Calculations on Ag3BiSe3 [R3c] with r2SCAN yield a density of 7.29 g/cm³, an E<sub>compound</sub> − E<sub>competing</sub> phases of 28 meV per atom and a crystal binding energy relative to isolated atoms of 2.85 eV atom⁻¹.
With r2SCAN, we obtain for Sn<sub>4</sub>CoV [#97] a calculated energy band gap of 0.00 eV.
Calculations on TaNb7Si8O32 [I-42m] with r2SCAN yield a K<sub>0</sub> of 220 GPa.
Calculations on Sr2As2O7 [P-1] with r2SCAN yield a density of 4.47 g/cm³, an E<sub>compound</sub> − E<sub>competing</sub> phases of -5 meV per atom and a crystal binding energy relative to isolated atoms of 4.94 eV atom⁻¹.
Calculations on the (114) surface of Mg2Cd2Te3Se [P-4m2] with r2SCAN+rVV10 yield an ionisation energy of 5.80 eV.
With HSE06+TS (on r2SCAN+rVV10's structures), we obtain for GeSeS [P21/c] (scheme: MBD-FI, parts: layers) an exfoliation energy per unit area (HSE06+TS-vdW) of 13.6 meV/Å².
Calculations on scheelite-type RbIO<sub>4</sub> with r2SCAN yield a calculated energy band gap of 3.26 eV.
With r2SCAN, we obtain for ordered In<sub>0.25</sub>Al<sub>0.75</sub>As (210) [#215] a specific surface energy of 0.98 J/m^2.